Simulation summary

NaLiBeS2 (Ima2) | HSE06 (remark: doubtful: it includes the strain energy of another functional's geometry) | ΔE_mix vs. Ibam Na2BeS2 and Ibam Li2BeS2 25.35 meV/atom
trigonal InGaBi2 (#156) | PET-MAD-S 1.6 (machine-learned potential) | K0 38 GPa
tetragonal Ti2Mo2Ru (#139) | HSE06 | volume 15.0 Å3/atom
SrRuFeGe2 (F222) | r2SCAN | mean density of states in a window of roughly ±0.4 eV centred on EF 0.457 states/eV per atom | spin polarisation near the Fermi level -14.96 % | largest local spin magnetic moment μ_spin 2.661 μ_B
rhombohedral Pd4Ag (#166) | PET-OMat-S (machine-learned potential) | wavenumber of the lowest-lying optical phonon at the Brillouin zone centre (negative if imaginary) 47.26 cm⁻¹
tetragonal PtGeSi (#129) | r2SCAN | (ρλ)_c 11.65 10⁻¹⁶ Ω m²
tetragonal Tl2ZnGeS4 (#121) | PET-MAD-S 1.6 (machine-learned potential) | formation energy per atom -0.64 eV per atom
tetragonal AgY2 (#123) | revTPSS | computed energy gap 0.00 eV
cubic ScPdP (#216) | PBEsol | elastic stiffness constant C44 63.18 GPa | Poisson's ratio (Voigt–Reuss–Hill average) 0.350 | speed of sound (longitudinal, polycrystalline) 5.705 km/s | polycrystalline transverse sound velocity 2.740 km/s | elastic-constant Debye temperature TD 354.5 K
monoclinic In2ZnGeN4 (#6), lattice fixed to that of In2ZnSnN4 | HSE06 | computed energy gap 0.77 eV
SnGe4S2Te3 (Cm) | SevenNet-0 (machine-learned potential) (remark: doubtful: it relaxed to a cell whose proportions differ from the given one's by over 8%) | K0 29 GPa
tetragonal LaTiNi2Zn (#119) | r2SCAN | formation energy per atom -0.28 eV per atom
monoclinic Cd2Zn2Se3Te (#6), under +2.25% shear between [001] and [010] | Stillinger-Weber (force field) | wavenumber of the lowest-lying optical phonon at the Brillouin zone centre (negative if imaginary) 70.50 cm⁻¹
rhombohedral Rb2InBiCl6 (#146) | SevenNet-l3i5 (machine-learned potential) | elastic stiffness constant C44 4.50 GPa | Poisson's ratio (Voigt–Reuss–Hill average) 0.433 | speed of sound (longitudinal, polycrystalline) 2.313 km/s | polycrystalline transverse sound velocity 0.795 km/s | elastic-constant Debye temperature TD 81.64 K
tetragonal Ga4AlN5 (#82) | PBEsol | electron effective mass m* 0.19 mₑ
tetragonal Au2BrI (#113) | rVV10 | volume 30.5 Å3/atom
tetragonal Sr2NaLaIr (#123) | PBEsol | K0 31 GPa
rhombohedral CsNa2RhCl6 (#148), at a pressure of 6 GPa | MN12-SX | computed energy gap 4.25 eV
tetragonal Pd3PtNi4Ge2Si2 (#107) | MACE-MPA-0 (machine-learned potential) | formation energy per atom -0.53 eV per atom
rhombohedral Be3Cd5S8 (#160) | PBEsol | wavenumber of the lowest-lying optical phonon at the Brillouin zone centre (negative if imaginary) 22.96 cm⁻¹ | mean electronic dielectric constant ε∞ 6.043 | directionally averaged lattice thermal conductivity κL at 300 K 3.694 W m-1 K-1 | phonon thermal conductivity perpendicular to the c-axis at 300 K 3.745 W m-1 K-1 | isotopically pure lattice thermal conductivity κ_pure at 300 K, averaged over x, y and z 3.765 W m-1 K-1 | zero-frequency electronic refractive index (directional average) 2.458
rhombohedral ScAlPAs (#160), (11-20) in-plane biaxial strain of -0.5% | B1WC | computed energy gap 1.70 eV
tetragonal HfTaN2 (#141) | HSE06 | computed energy gap 0.00 eV
rhombohedral Pb4CdSTe4 (#160) | HSE06 | computed minimum direct energy gap 1.089 eV
NiPtCu8 (P4/m), +0.8% biaxial strain in the (001) plane | r2SCAN | unit-cell edge length a 5.736 Å | lattice constant c 3.593 Å | calculated density 10.71 g/cm^3 | mean distance to the closest neighbouring atom 2.510 Å | shortest bond length from Pt to its first coordination sphere 2.593 Å | d_max from Pt to its first coordination shell 2.607 Å